Computed values

tetragonal Nb2MoRu in P4/mmm was studied in DFT-r2SCAN, where its hyperbolic bandwidth equals 0.00 eV and its average interband ε₂ between 800 and 2500 nm equals 42.